SOGGA predicts that a neutral In vacancy in FrInO2 [I-42d] (32-atom cell) has a total magnetization of the cell of 3 Bohr magnetons and a maximum site-projected spin moment of 0.522 Bohr magnetons.
r2SCAN+SOC predicts that trigonal Ta2W [P-3m1, No. 164] has a volume of 17.2 Å³ per atom.
DFT-r2SCAN predicts that tetragonal Mg2CdZn2S5 [I-4m2, No. 119] has a volume of 21.9 Å³ per atom.
SOGGA gives orthorhombic Co2Pt2Cu [Imm2, No. 44] a net magnetic moment μ of 0.81 μB/atom.